mBEEF predicts that BeCd3SeTe3 (space group Amm2, #38) has a me* of 0.13 m0.
GGA-PBEsol predicts that BaCaBiTaO6 (space group R3, #146) (remark: doubtful) has a me* of 1.00 m0.
r²SCAN gives SnCO2Cl (space group C2/m) (remark: doubtful) a me* of 5.14 m0.
GGA-PBEsol gives Pb5ZnS3Se3 (space group R3, #146) a me* of 0.50 m0.